Calculated properties

r²SCAN predicts that a free-standing 1.06 nm thick (100) film of TiN (space group Fm-3m) (5 atomic layers, with 5.6 F atoms/nm² adsorbed in an ordered layer on the top face) (remark: not checked against measurements) has a [E(slab + n F) − E(slab) − (n/2) E(F₂)]/n without ZPE of -4.41 eV.